formula; system; functional; remark; segregation energy from interstitial solution in bulk iridium to the energetically most favourable site (negative if bound) [eV]
H at the coincidence interface of Ir(111) with β-Si3N4(0001); one solute atom per 1.60 nm², matched at 25:3 surface cells, rotated by 30°, Si3N4 strained by 3.2% and 3.2%; PBEsol; "not checked against measurements; an idealized interface, with no sites tried inside the Si3N4"; -1.89